Simulation summary

crystal	symmetry	case	theory	electronic DOS in a window of about ±0.2 eV centered on the Fermi energy [states/eV per atom]
hexagonal SnPtMg2	P63/mmc	-	GGA-PBEsol	0.214
trigonal Ni2LaBaAs2(11-20) surface	P-3m1	4.1 Å thick layer	HSE	0.424
YInBi2	P4/mmm	(110) surface, 11.8 Å film	GGA-PBEsol	0.555
tetragonal ScGeO(100) surface	P4/nmm	9.2 Å thick layer	GGA-PBEsol	0.176